Ir–Pb pair (neutral atoms, isolated), head-on impact, CM-frame energies, lowest electronic state obtained / scalar-relativistic r²SCAN (remark: not checked against measurements; lacks spin-orbit coupling, which matters here) / distance of closest approach (at 1 eV): 1.969 Å / distance of closest approach (at 3 eV): 1.907 Å / distance of closest approach (at 10 eV): 1.767 Å / distance of closest approach (at 30 eV): 1.563 Å / distance of closest approach (at 100 eV): 1.301 Å
Ge–Se pair (neutral atoms, isolated), head-on impact, CM-frame energies, lowest electronic state obtained / scalar-relativistic MP2 (remark: not checked against measurements) / distance of closest approach (at 1 eV): 1.632 Å / distance of closest approach (at 3 eV): 1.582 Å / distance of closest approach (at 10 eV): 1.463 Å / distance of closest approach (at 30 eV): 1.280 Å / distance of closest approach (at 100 eV): 1.027 Å / distance of closest approach (at 300 eV): 0.807 Å
an isolated pair of neutral He and Bi atoms, lowest electronic state found, head-on collision, by centre-of-mass energy / scalar-relativistic LDA (remark: not checked against measurements; lacks spin-orbit coupling, which matters here) / distance of closest approach (at 1 eV): 2.079 Å / distance of closest approach (at 3 eV): 1.568 Å / distance of closest approach (at 10 eV): 1.245 Å / distance of closest approach (at 30 eV): 0.986 Å / distance of closest approach (at 100 eV): 0.716 Å
Ru–Cd pair (neutral atoms, isolated), head-on impact, CM-frame energies, lowest electronic state obtained / scalar-relativistic ωB97M-V (remark: not checked against measurements) / distance of closest approach (at 1000 eV): 0.700 Å / distance of closest approach (at 3000 eV): 0.502 Å
an isolated pair of neutral He and Kr atoms, lowest electronic state found, head-on collision, by centre-of-mass energy / scalar-relativistic MP2 (remark: the same calculation in r2SCAN missed its lab check on noble gases' repulsion below 80 eV) / distance of closest approach (at 3000 eV): 0.1377 Å
an isolated pair of neutral Ne and Pd atoms, lowest electronic state found, head-on collision, by centre-of-mass energy / scalar-relativistic MP2 (remark: not checked against measurements) / distance of closest approach (at 1 eV): 1.923 Å / distance of closest approach (at 3 eV): 1.674 Å / distance of closest approach (at 10 eV): 1.423 Å / distance of closest approach (at 30 eV): 1.192 Å / distance of closest approach (at 100 eV): 0.930 Å / distance of closest approach (at 300 eV): 0.696 Å
Sc–Pd pair (neutral atoms, isolated), head-on impact, CM-frame energies, lowest electronic state obtained / scalar-relativistic CCSD(T) (remark: not checked against measurements) / distance of closest approach (at 1000 eV): 0.592 Å / distance of closest approach (at 3000 eV): 0.4054 Å
an isolated pair of neutral B and C atoms, lowest electronic state found, head-on collision, by centre-of-mass energy / scalar-relativistic PBE0 (remark: not checked against measurements) / distance of closest approach (at 1 eV): 1.044 Å / distance of closest approach (at 3 eV): 1.001 Å / distance of closest approach (at 10 eV): 0.894 Å / distance of closest approach (at 30 eV): 0.733 Å / distance of closest approach (at 100 eV): 0.4915 Å / distance of closest approach (at 300 eV): 0.315 Å
Ag–Te pair (neutral atoms, isolated), head-on impact, CM-frame energies, lowest electronic state obtained / scalar-relativistic Hartree-Fock (remark: not checked against measurements) / distance of closest approach (at 1 eV): 2.142 Å / distance of closest approach (at 3 eV): 1.999 Å / distance of closest approach (at 10 eV): 1.766 Å / distance of closest approach (at 30 eV): 1.515 Å / distance of closest approach (at 100 eV): 1.236 Å / distance of closest approach (at 300 eV): 0.989 Å
an isolated pair of neutral Br and Pt atoms, lowest electronic state found, head-on collision, by centre-of-mass energy / scalar-relativistic CCSD(T) (remark: not checked against measurements) / distance of closest approach (at 300 eV): 0.936 Å / distance of closest approach (at 1000 eV): 0.693 Å / distance of closest approach (at 3000 eV): 0.510 Å
I–Ba pair (neutral atoms, isolated), head-on impact, CM-frame energies, lowest electronic state obtained / scalar-relativistic Hartree-Fock (remark: not checked against measurements) / distance of closest approach (at 1000 eV): 0.757 Å / distance of closest approach (at 3000 eV): 0.540 Å
Fe–Pd pair (neutral atoms, isolated), head-on impact, CM-frame energies, lowest electronic state obtained / scalar-relativistic LDA (remark: not checked against measurements) / distance of closest approach (at 1 eV): 1.654 Å / distance of closest approach (at 3 eV): 1.591 Å / distance of closest approach (at 10 eV): 1.452 Å / distance of closest approach (at 30 eV): 1.262 Å / distance of closest approach (at 100 eV): 1.023 Å / distance of closest approach (at 300 eV): 0.808 Å
an isolated pair of neutral K and Cr atoms, lowest electronic state found, head-on collision, by centre-of-mass energy / scalar-relativistic Hartree-Fock (remark: not checked against measurements) / distance of closest approach (at 1 eV): 2.513 Å / distance of closest approach (at 3 eV): 2.047 Å / distance of closest approach (at 10 eV): 1.617 Å / distance of closest approach (at 30 eV): 1.285 Å / distance of closest approach (at 100 eV): 0.951 Å / distance of closest approach (at 300 eV): 0.708 Å
As–I pair (neutral atoms, isolated), head-on impact, CM-frame energies, lowest electronic state obtained / scalar-relativistic Hartree-Fock (remark: not checked against measurements) / distance of closest approach (at 1000 eV): 0.671 Å / distance of closest approach (at 3000 eV): 0.4724 Å
an isolated pair of neutral Y and Re atoms, lowest electronic state found, head-on collision, by centre-of-mass energy / scalar-relativistic LDA (remark: not checked against measurements; lacks spin-orbit coupling, which matters here) / distance of closest approach (at 1 eV): 1.724 Å / distance of closest approach (at 3 eV): 1.669 Å / distance of closest approach (at 10 eV): 1.548 Å / distance of closest approach (at 30 eV): 1.382 Å / distance of closest approach (at 100 eV): 1.155 Å
Y–Ag pair (neutral atoms, isolated), head-on impact, CM-frame energies, lowest electronic state obtained / scalar-relativistic ωB97M-V (remark: not checked against measurements) / distance of closest approach (at 1000 eV): 0.682 Å / distance of closest approach (at 3000 eV): 0.481 Å